Simulation summary

formula; symmetry; case; theory; work function [eV]
V5SiC2 (010); Cmcm; -; r²SCAN; 4.50
Hf2In (211); I4/mcm; -; r²SCAN; 4.20
ScPd2Sn2; Pmmn; (103) surface; r²SCAN; 4.04
Hf2Ga (312); I4/mcm; -; r²SCAN; 4.00
NdGaTe2 (111); Cmcm; -; r²SCAN+rVV10; 3.50
LaCo4B (11-22); P6/mmm; -; r²SCAN; 3.36
Zr3Ge2 (111); P4/mbm; -; r²SCAN; 4.06
Ta8Sn (301); I4/mmm; -; r²SCAN; 4.68
HfZnAl (100); Cmmm; -; r²SCAN; 4.10
GeAsTe2 (113); P4/mmm; -; r²SCAN+rVV10; 4.62
Chevrel-phase YMo6Se8 (11-20); -; -; r²SCAN; 5.15
Co2Ga2Ge (0001); P-3m1; no spin; r²SCAN+rVV10; 4.77
Y3Cu9Al2; Immm; (123) surface; r²SCAN; 3.79
LiPdSb (10-13); P63/mmc; -; r²SCAN; 4.02
Hf3Ge; P42/n; (101) surface; r²SCAN; 3.73
Zr2TcAl3 (10-10); P63/mmc; -; r²SCAN; 3.63
AuGeTe (210); P213; -; r²SCAN+rVV10; 4.97
HfMoAl (101); Cmcm; -; r²SCAN; 4.08
Sc7Ge2Te2; Imm2; (010) surface; r²SCAN; 3.70
HfRe2 (21-30); P63/mmc; -; r²SCAN; 4.22
La4N3 (01-18); R-3m; -; r²SCAN+rVV10; 2.32
Lu3Pd4 (41-50); R-3; -; r²SCAN+rVV10; 3.65
Ta3SiTe6; Pnma; (010) surface; r²SCAN+D4; 4.76
In2SnSe (0001); P-3m1; -; r²SCAN+rVV10; 4.21
TiRh2Be; Fm-3m; (331) surface; r²SCAN; 3.99
Ti4TaMo (21-1); C2/m; -; r²SCAN; 3.40
Sc2CuGa8 (001); P4/mmm; -; r²SCAN+rVV10; 4.42
Ba2Pd9Sb3; C2/c; (110) surface; r²SCAN; 3.27
Y5SbTe4 (001); I4/mmm; -; r²SCAN; 2.90
Ni5Al3; Cmmm; (221) surface, no spin; r²SCAN; 4.89
cubic perovskite ScRh3B (210); -; -; r²SCAN+rVV10; 4.20
Pd4ZnSi; Pnma; (102) surface; RPBE; 4.39